First-principles data

| Compound | Symmetry | System | Theory | Result |
|---|---|---|---|---|
| TiSnPtS₆ | R3 | sheet, 1 layer | mTASK | hole mass (harmonic mean over directions) 0.565 m_e |
| Zn₄In₄GaGe₃ | P1 | - | DFT (PBEsol) | mean distance from Ge to its 4 nearest neighbours 2.662 Å |